Calculated properties

Ca2MoO5 (P1) by HSE06 => total magnetic moment per atom 0.00 Bohr magnetons per atom
Zn3TeS2 (Cc) by r2SCAN+rVV10 => total magnetic moment per atom 0.00 Bohr magnetons per atom
Na1 O6 Te1 V1 (P-31c) by r2SCAN => total magnetic moment per atom 0.00 Bohr magnetons per atom
AgNb31N32 (Pm-3m) by r2SCAN => total magnetic moment per atom 0.00 Bohr magnetons per atom